a-SiO2 functionalized with OH at 4.1 groups/nm², O atom (in a molecule with no bond to the surface; bonded to C and Si; one of 4 alike) of intact adsorbed Si(OEt)4, adsorbate coverage of 0.69 per nm² / r2SCAN ΔSCF on r2SCAN+rVV10 geometries (remark: its lab check passed, but had no case like this; one small patch, and a learned potential made the glass; the surface is metastable, as it has a lower form) / BE(O 1s) relative to E_vac of the surface prior to adsorption (single-line experimental calibration) 537.92 eV / oxygen 1s core-electron binding energy shift (ΔCEBE) from the same level in the substrate -0.28 eV / initial-state component of the O 1s binding energy shift with respect to the substrate line -0.35 eV / final-state (screening) contribution to the O 1s binding energy shift from the substrate line 0.07 eV